With r2SCAN+rVV10, we obtain for orthorhombic AcAsS$_3$ (space group Pna2$_1$, #33) an atomic volume of 24.6 A^3/atom.

Calculations on triclinic Rb$_2$CuCr$_4$O$_{14}$·2H$_2$O (space group P-1, #2) with DFT-r2SCAN yield a μ_0M_s of 0.031 T.

With DFT-r2SCAN, we obtain for Hf3Pd2ZnAl3 (space group P-62m) a (ρλ)_max (worst transport axis) of 31.7 ×10⁻¹⁶ Ω m².

Calculations on orthorhombic Cs$_4$AtCl$_3$ (space group Cmmm, #65) with r2SCAN+rVV10 yield an energy above the convex hull of 67 meV per atom, a density of 3.83 g/cm3 and an E$_{form}$ (SOC) of -2.065 eV/atom.